Calculated properties

Compound; Space group; Case; Method; Result
rhombohedral barium cobaltite (BaCoO₃); R3̄m; point defect Mn_Co (site 1 of 2), 1/6 substitution; PBEsol; "density of states within about 0.4 eV of the Fermi level 0.553 states/eV per atom; spin polarisation near the Fermi level -47.55 %; net spin moment of the cell 7.978 μB; largest spin moment on one atom 2.318 μB"
monoclinic Au₃Sn₄; C2/m; -; r2SCAN; volume 24.0 Å³ per atom
orthorhombic In₃GaAlSb₅; Imm2; point defect V_In× (site 2 of 3), vs. pure elements, 30 atoms/cell; r2SCAN+D3(BJ); defect formation energy 2.80 eV
monoclinic Pd₂GeO₆; C2/m; sheet, thickness 1 layer; rVV10; mean electron mass 1.64 electron masses
tetragonal TiTaCo₂Al₄; P4mm; point defect Co_Al× (next to 4 Co and 4 Ta), vs. pure elements, 32 atoms/cell; MACE-MPA-0 (machine-learned potential); defect formation energy 0.76 eV
orthorhombic HfTi₅Ga₆; Immm; -; SevenNet-0 (machine-learned potential); bulk modulus 119 GPa
hexagonal PdAg; P6̄m2; (112̄0)-oriented surface, film 5.6 angstroms in thickness; r2SCAN-L; work function 4.57 eV
cubic caesium hexafluorosilicate (Cs₂SiF₆); Fm3̄m; point defect In_Si, 1/4 substitution; r2SCAN+D3(BJ)-ATM; "net spin moment of the cell 0.985 μB; largest spin moment on one atom 0.127 μB"